## monolayer SnGeSeTe in the SnS structure (Ge, Se above, Sn, Te below), second-lowest form kept from a search in a 2×2 cell, on the polar form's lattice, space group Cm
r²SCAN+rVV10 results
remark: not checked against measurements; the gap closes away from the polar form, so it's sensitive to the k-mesh; only roughly relaxed, and may have returned to the polar or another known form
energy measured from that of the polar phase: 50.00 meV per 4-atom cell

## an SnS-type monolayer of GeS, at +4% strain along the zigzag axis with the other axis held, in a form that is relaxed from a start with the two planes slid opposite ways, and the metals close together between the chalcogens, on the polar form's lattice
PBEsol results
remark: not checked against measurements
energy measured from that of the polar phase: 145.20 meV per 4-atom cell

## monolayer PbGeSSe in the SnS structure (Ge, Se above, Pb, S below), in a form that is relaxed from a start with the two planes slid opposite ways, and the metals close together between the chalcogens, on the polar form's lattice
r²SCAN+rVV10 results
remark: not checked against measurements
energy measured from that of the polar phase: 353.67 meV per 4-atom cell

## monolayer SnSiSeTe in the SnS structure (Si, Se above, Sn, Te below), in a form that is relaxed from a start with the two planes slid opposite ways, and the metals close together between the chalcogens, on the polar form's lattice
PBEsol results
remark: not checked against measurements; the gap closes away from the polar form, so it's sensitive to the k-mesh
energy measured from that of the polar phase: -442.27 meV per 4-atom cell

## an SnS-type monolayer of SnSiSSe (Si and S above, Sn and Se below), in a form with the polar displacement along the diagonal, on its own relaxed lattice
r²SCAN results
remark: not checked against measurements; the gap closes away from the polar form, so it's sensitive to the k-mesh
energy measured from that of the polar phase: 182.47 meV per 4-atom cell

## monolayer Si₂SSe in the SnS structure, Si and S on top, Si and Se at the bottom, diagonally displaced polar state, full cell relaxation
r²SCAN+rVV10 results
remark: not checked against measurements; the gap closes away from the polar form, so it's sensitive to the k-mesh; the gap closes, so it's sensitive to the k-mesh
energy measured from that of the polar phase: 285.02 meV per 4-atom cell

## 1L-GeSe in the SnS-type phase, at +2% biaxial strain, in a form that is relaxed from a start with the two planes slid opposite ways, and the metals close together between the chalcogens, on the polar form's lattice
r²SCAN results
remark: not checked against measurements
energy measured from that of the polar phase: -27.25 meV per 4-atom cell

## monolayer Ge₂STe in the SnS structure, Ge and S on top, Ge and Te at the bottom, second-lowest form kept from a search in a 2×2 cell, on the polar form's lattice, space group Cm
r²SCAN+rVV10 results
remark: not checked against measurements; the gap closes away from the polar form, so it's sensitive to the k-mesh; only roughly relaxed, and may have returned to the polar or another known form
energy measured from that of the polar phase: 86.00 meV per 4-atom cell